r2SCAN with half a core hole gives an O atom (neighbours Ga at 1.82 Å (which has 4 O), Zn at 1.97 Å (3 O), In at 2.09 Å (5 O); 2.41 Å from the defect) at an O vacancy (charge 0; the missing O was bonded to 1 In, 1 Ga and 1 Zn; nearest metals Zn at 1.7 Å, Ga at 1.7 Å, In at 2.5 Å, Ga at 2.6 Å and In at 2.9 Å) in InGaZnO₄ with an amorphous structure (1 eV line broadening, absolute energy scale set by the measured peak of ZnO) (remark: such values missed their lab check; a learned potential made the glass; includes a lasting rearrangement of the glass) an onset of the O K-edge absorption (where the cross-section reaches 0.25 Mb) of 531.81 eV, a centroid of the O K-edge absorption (over 528 to 548 eV) of 538.72 eV, a peak energy of the O K-edge absorption (1st of 2 peaks) of 535.7 eV and a peak energy of the O K-edge absorption (2nd of 2 peaks) of 545.6 eV.